Calculated properties

formula; space group; case; functional; remark; result; experimental value
antifluorite Li₂Se; -; -; PBE0; -; calculated smallest direct gap 5.148 eV; -
Al₂InP₂As; I4̄m2; -; SCAN; without LO-TO splitting; highest zone-center phonon frequency 432 cm-1; -
TiGeO4; Cmmm; on the lattice of SnGeO4; HSE06; -; calculated smallest direct gap 2.532 eV; -
NbRuGa₂ intermetallic; I4̄m2; -; PBEsol; -; formation energy -0.24 eV/atom; -
LaAl2Sb2; P-3m1; -; rSCAN; doubtful: it includes the strain energy of another functional's geometry; formation energy -0.40 eV/atom; -
Ni2In-type Mg2Sn; P63/mmc; -; PBE; -; density of states within about 0.2 eV of the Fermi level 0.357 states/eV per atom; -
ThCr2Si2-type Cu₂BaS₂; -; +3% equibiaxial strain in (001); HSEsol; -; calculated smallest direct gap 0.963 eV; unstrained Cu2BaS2 (α, Pnma): band gap 2.3 eV
Hf₂TiC₃ (hafnium titanium carbide); P3̄m1; -; r2SCAN; without LO-TO splitting; highest zone-center phonon frequency 690 cm-1; -
alpha-GeTe; R3m; -1% uniaxial strain along [1-100]; r2SCAN; -; mean transverse strain 0.384 %; -
SiSn; P6̄m2; +0.75% equibiaxial strain in (0001); PBE; -; calculated band gap 0.00 eV; -
NbSiC2; P-4m2; -; PET-OMAD-S (machine-learned potential); -; "shear modulus (Hill average) 59.48 GPa; Young's modulus (Hill average) 162.3 GPa; elastic constant C11 345.5 GPa; elastic constant C12 80.89 GPa; elastic constant C13 161.7 GPa; elastic constant C33 304.3 GPa"; -
K3Ba; Fm-3m; -; PBEsol; -; calculated band gap 0.00 eV; -
RuVN₂ (ruthenium vanadium nitride); P6̄m2; using the TaVN₂ cell parameters; PBEsol; -; "resistivity times mean free path, ρλ (in the basal plane) 8.133 10⁻¹⁶ Ω m²; resistivity times mean free path, ρλ (along c) 6.753 10⁻¹⁶ Ω m²"; -
TiWN (titanium tungsten nitride); P3m1; -; LDA; doubtful: it includes the strain energy of another functional's geometry; formation energy -1.21 eV/atom; -
ZnTe (zinc telluride); -; -1.5% equibiaxial strain in (110); PBEsol+D3(BJ); -; calculated smallest direct gap 1.437 eV; unstrained ZnTe (cubic, F-43m): band gap 2.28 eV (300 K, direct)
half-Heusler NiScSb; -; -; PBEsol; -; bulk modulus 115 GPa; -
alpha-B; R3̄m; 10 GPa; HSE06@PBE; -; calculated band gap 1.64 eV; B (phase not stated) at ambient pressure: band gap 1.55 eV (298 K)
matlockite (PbFCl); P4/nmm; -; GLLB-SC; -; mean electron effective mass 0.49 m_e; -
ScAlN2; P-4m2; -; HSE06; -; calculated band gap 3.34 eV; -
2H-SnS₂; P3̄m1; -; B3LYP; -; calculated smallest direct gap 2.933 eV; smallest direct gap 2.88 eV (CdI2 type (C6), direct transition, optical absorption)
InGaN2; P-4m2; -; PBEsol on HSE06 bands + SOC; -; "electron mobility at 300 K (mean over directions) 2844 cm²/(V s); electron mobility at 300 K (in the basal plane) 2924 cm²/(V s); electron mobility at 300 K (along c) 2683 cm²/(V s); hole mobility at 300 K (mean over directions) 119.1 cm²/(V s); hole mobility at 300 K (in the basal plane) 126.3 cm²/(V s); hole mobility at 300 K (along c) 104.6 cm²/(V s)"; -
CsCl-type OsZr; -; -; PET-MAD-S 1.6 (machine-learned potential); -; "shear modulus (Hill average) 75.07 GPa; Young's modulus (Hill average) 196.8 GPa; elastic constant C11 327.0 GPa; elastic constant C12 96.94 GPa; elastic constant C44 56.03 GPa; Poisson's ratio (Hill average) 0.311"; -
NaCl-type CsF; -; -3% equibiaxial strain in (001); GLLB-SC; doubtful; mean electron effective mass 0.61 m_e; -
MgZn3; P63/mmc; -; MACE-MPA-0 (machine-learned potential); -; formation energy -0.07 eV/atom; -